According to r²SCAN, LiNiVO4 (lithium nickel vanadate) (Imma) has a shear modulus of 73 GPa and a Young's modulus of 187 GPa.
According to r²SCAN+rVV10, Li16Zn8Al16Se39 (lithium zinc aluminum selenide) (P1) has a shear modulus of 20 GPa and a Young's modulus of 52 GPa.
At the r²SCAN+rVV10 level, RbLa4InSb2Te2 (R-3m) shows a shear modulus of 20 GPa and a Young's modulus of 51 GPa.
At the r²SCAN+rVV10 level, Y2Ni12P7 (yttrium nickel phosphide) (P-6) shows a shear modulus of 82 GPa and a Young's modulus of 215 GPa.
At the r²SCAN level, Ba4Ti6O13N (I4/mmm) shows a shear modulus of 88 GPa and a Young's modulus of 222 GPa.
At the r²SCAN level, pyrite-type ruthenium oxide shows a shear modulus of 159 GPa and a Young's modulus of 399 GPa.
According to r²SCAN+U, K14Ni8Sn9O32 (P1) has a shear modulus of 53 GPa and a Young's modulus of 135 GPa.
According to PBEsol, Pd16Se7 (palladium selenide) (I-43m) has a shear modulus of 32 GPa and a Young's modulus of 89 GPa.
At the r²SCAN level, Ti3Ga2N2 (titanium gallium nitride) (I4/mmm) shows a shear modulus of 92 GPa and a Young's modulus of 233 GPa.
At the r²SCAN level, Pd2TlPb3 intermetallic (Fmm2) shows a shear modulus of 21 GPa and a Young's modulus of 57 GPa.
At the r²SCAN level, Sc7TiV7O28(CO4) (Fmm2) shows a shear modulus of 62 GPa and a Young's modulus of 164 GPa.
According to r²SCAN, Ti6Al2O (titanium aluminum oxide) (Fm-3m) has a shear modulus of 63 GPa and a Young's modulus of 165 GPa.